Q: What does HSE06 give for orthorhombic Re₃PtFe₄ (Fmm2, #42) (remark: doubtful: it includes the strain energy of another functional's geometry)?
A: The ΔH_mix relative to ReFe (Pmma) and PtFe (Pmma) is 344.2 meV/atom.